Simulation summary

[vdW-DF3-opt1] LaRh₂Cu₄ [I4/mmm, tetragonal]: density of states within about 0.4 eV of the Fermi level = 0.753 states/eV per atom
[PET-OMat-S (machine-learned potential)] La2Y6Ge3Se5 [R-3m]: formation energy = -1.53 eV/atom
[PET-MAD-S 1.6 (machine-learned potential)] In3Se2S2 [Imma]: elastic Debye temperature = 194.8 K
[vdW-DF3-opt2] Zr₂Nb₂C₃ [R-3m, rhombohedral], neutral Nb_Zr, 28-atom cell, chemical potentials of the pure elements (remark: doubtful: it includes the strain energy of another functional's geometry): formation energy = 0.37 eV